Simulation summary

We ran HSEsol on Rb2ReCl6 (Fm-3m) (remark: not the ground state) and found that its magnetic moment is 0.3 μB per atom.
When RaMnSbF (P4/nmm) is calculated with r2SCAN meta-GGA (remark: not the ground state), the calculated band gap is 0.0 eV.
We ran GGA-PBEsol on monoclinic Y4Bi2AsTe (#10) and found that its V/N is 28 Å³ per atom.
We ran PET-OMAD-S (machine-learned potential) on the monoclinic InGa2Al3P6(100) surface (#5) (17.6 Å thin film) and found that its surface energy γ is 0.9 J m⁻².
When a neutral vacant O site (Va_O) (2-fold site) in orthorhombic RbIO2F2 (#29) (24-atom cell, μ_i = μ_i(pure element)) is calculated with SevenNet-0 (machine-learned potential), the ΔE_f is 1.4 eV.
When the tetragonal V5MnFe4(110) surface (#123) (8.0 Å thin film) is calculated with GGA-PBEsol, the mean nearest-neighbour (NN) spacing is 2.352 Å, the separation of the film's two opposite outermost atomic planes is 6.149 Å and the shortest interatomic distance d_min is 2.232 Å.
We ran MS-PBEl on the tetragonal FrNaH2(100) surface (#129) (9.0 Å thin film) and found that its ionisation energy is 3.7 eV.
When a Se substitutional on P (Se_P) (site 1 of 4) in monoclinic ordered GaP0.5As0.5 (#6) (1 in every 8 substituted) is calculated with r2SCAN meta-GGA, the a-axis length is 6.842 Å, the lattice parameter b is 3.976 Å, the c is 13.08 Å, the doped-site bond distance d_avg, averaged over the 4 nearest neighbours is 2.547 Å and the per-atom volume change ΔV/V_0 is 2.096 %.
We ran r2SCAN+rVV10 on a 2D form of orthorhombic ordered W0.5Mo0.5Te2 (#35) (1 ML) and found that its electron affinity is 3.8 eV.
We ran GGA-PBEsol on the hexagonal MgPbSSe(11-20) surface (#187) (10.0 Å thin film) and found that its ionisation energy is 5.1 eV.
When CoCu5 (Pm) is calculated with PET-OMat-S (machine-learned potential), the V/N is 12 Å³ per atom.
When the (001) surface of Cs2PdH2 (Pnnm) (8.1 Å film) is calculated with r2SCAN+SOC, the ionisation energy is 2.9 eV.
When monoclinic HfZrO (#10) is calculated with HSE06 hybrid DFT, the density of electronic states g(E) within roughly 0.4 eV on either side of the Fermi level is 0.274 states/eV per atom, the polycrystalline shear modulus in the Voigt-Reuss-Hill approximation is 117.2 GPa, the Hill-averaged Young's modulus is 288.0 GPa, the Poisson's ratio (Voigt–Reuss–Hill average) is 0.229, the polycrystalline longitudinal elastic wave velocity v_l is 5.717 km s⁻¹ and the speed of sound (shear waves, polycrystal) is 3.391 km s⁻¹.
We ran optPBE-vdW on orthorhombic Ti2TaAl3 (#65) and found that its density of electronic states g(E) within roughly 0.4 eV on either side of the Fermi level is 0.682 states/eV per atom.
When the orthorhombic WCrO4(010) surface (#65) (13.4 Å thin film) is calculated with GGA-PBEsol (remark: not the ground state), the magnetic moment is 0.5 μB per atom.
We ran OFR2 on the (110) surface of PbBiO2Cl (Cmcm) (10.2 Å film) (remark: doubtful: it includes the strain energy of another functional's geometry) and found that its surface energy γ is 0.4 J m⁻².
When N substituting for C in V4ZnGeC2 (P-6m2) (1 in 8) is calculated with HSE06 hybrid DFT, the substitutional energy is -0.9 eV.
We ran AM05 on N substituting for O (site 4 of 4) in YScTa2O8 (C2) (1 in 16) (remark: doubtful: it includes the strain energy of another functional's geometry) and found that its substitutional energy is 5.1 eV.
When the (010) surface of GeSi5 (P21/m) (7.7 Å film, hydrogen-capped) is calculated with GGA-PBEsol, the electron affinity is 3.6 eV.
When a Ge substitutional on Sb (Ge_Sb) (site 1 of 3) in tetragonal In2Ga3AlSb6 (#115) (1 in every 12 substituted) is calculated with BEEF-vdW, the substitutional energy is 0.7 eV.
When a neutral vacant Mn site (Va_Mn) in tetragonal CaMnNiP2 (#119) (calculated in a cell of 25 atoms) is calculated with DFT-LDA, the density of electronic states g(E) within roughly 0.4 eV on either side of the Fermi level is 0.575 states/eV per atom.
We ran GGA-PBEsol on the orthorhombic ScPdP(001) surface (#62) (11.2 Å thin film) and found that its surface energy γ is 2.0 J m⁻².
We ran r2SCAN meta-GGA on a neutral In-on-As antisite (site 3 of 6) in In6GaNAs6 (Cm) (42-atom cell) and found that its calculated HOMO-LUMO energy gap ΔE_HL is 0.000 eV.
When the (100) surface of Np (P4/nmm) (6.8 Å film) is calculated with r2SCAN+SOC (remark: doubtful: it includes the strain energy of another functional's geometry), the surface energy γ is 1.9 J m⁻².